Simulation summary

r2SCAN+rVV10 predicts that beta1-Ni3Si has a cohesive energy E_coh of 5.34 eV atom⁻¹.
diffusion Monte Carlo predicts that antifluorite Li2Se (r2SCAN-optimized structure) has a cohesive energy E_coh of 3.38 eV atom⁻¹. As measured, it has a cohesive energy of 224 kcal/mol, or 3.24 eV per atom (298 K).
r2SCAN predicts that cubic KNbO3 has a cohesive energy E_coh of 5.91 eV atom⁻¹.
r2SCAN predicts that Na2CdGe2S6 (No. 9) has a cohesive energy E_coh of 3.41 eV atom⁻¹.
r2SCAN predicts that Sr2CaWO6 (P21/c) has a cohesive energy E_coh of 6.12 eV atom⁻¹.
r2SCAN+rVV10 gives BaEu2ZnO5 (No. 62) a cohesive energy E_coh of 5.38 eV atom⁻¹.
r2SCAN+rVV10 gives CsTa3O6(SeO3)2 (No. 164) a cohesive energy E_coh of 5.99 eV atom⁻¹.
r2SCAN+rVV10 gives VOCl (No. 59) a cohesive energy E_coh of 5.30 eV atom⁻¹.
r2SCAN gives cubic Laves phase ZrCo2 a cohesive energy E_coh of 5.24 eV atom⁻¹.
r2SCAN+rVV10 predicts that K2ReH9 (No. 189) has a cohesive energy E_coh of 2.90 eV atom⁻¹.
r2SCAN+rVV10 predicts that tetragonal Na3PS4 has a cohesive energy E_coh of 3.47 eV atom⁻¹.
r2SCAN gives Tl2SeO4 (No. 62) a cohesive energy E_coh of 3.49 eV atom⁻¹.